Simulation summary

Task: estimate the r2SCAN meta-GGA result for the point defect Zn_Co in monoclinic LaRh2CoB in P2/m (sublattice concentration 1/6) (remark: doubtful).
Answer: energy of substitution 0.1 eV

Q: What does DFT-LDA give for the point defect Bi_Mg in pyrite-type MgO2 (sublattice concentration 1/16)?
A: The energy of substitution is 5.3 eV.

Q: What does DFT (PBEsol) give for Ga substituting for Pt in PtCu3 in Pm-3m (1 in 8)?
A: The energy of substitution is -0.3 eV.

Q: What does DFT (PBEsol) give for the point defect Cd_Ga (4-fold site) in monoclinic MgZnGa4O8 in C2/m (sublattice concentration 1/8)?
A: The energy of substitution is 3.7 eV.

Q: What does PET-OMat-S+D3(BJ) (machine-learned potential) give for Br substituting for Te in WMo3Se6Te2 in Pmm2 (1 in 4)?
A: The energy of substitution is -0.1 eV.

Task: estimate the HSE06 hybrid DFT result for the point defect Sn_Ge in monoclinic Ag2HgGeSSe3 in Cm (sublattice concentration 1/4) (remark: doubtful: it includes the strain energy of another functional's geometry).
Answer: energy of substitution -0.2 eV

Task: estimate the GAM result for the point defect Se_S in monoclinic RaS2 in C2/c (sublattice concentration 1/16) (remark: doubtful: it includes the strain energy of another functional's geometry).
Answer: energy of substitution 0.2 eV

Task: estimate the r²SCAN+SOC result for the point defect Zn_Bi in monoclinic Sr2Bi2O5 in P21/c (sublattice concentration 1/8) (remark: doubtful: it includes the strain energy of another functional's geometry).
Answer: energy of substitution 1.0 eV

Task: estimate the SG4 result for the point defect Ge_Al (site 1 of 3) in hexagonal WAl5 in P6322 (sublattice concentration 1/40) (remark: doubtful: it includes the strain energy of another functional's geometry).
Answer: energy of substitution 0.6 eV

Q: What does rev-vdW-DF2 give for the point defect Br_Se (site 3 of 5) in monoclinic NbMo3S3Se5 in Cm (sublattice concentration 1/10) (remark: doubtful: it includes the strain energy of another functional's geometry)?
A: The energy of substitution is 0.5 eV.

Q: What does HSE06 hybrid DFT give for the point defect Se_Te in monoclinic Cu2ZnSiS2Te2 in C2 (sublattice concentration 1/8)?
A: The energy of substitution is -0.5 eV.

Q: What does PET-OMat-S (machine-learned potential) give for the point defect Si_As (site 3 of 3) in orthorhombic In6AlPAs6 in Imm2 (sublattice concentration 1/12)?
A: The energy of substitution is 1.4 eV.